Calculated properties

Eu2SiSe4 in I-42d
functional: r2SCAN+U, with Eu²⁺ and U = 5 eV
lowest empty 4f level in r2SCAN+U: 10.6 eV
position of the highest occupied 4f level (r2SCAN+U): 0.3 eV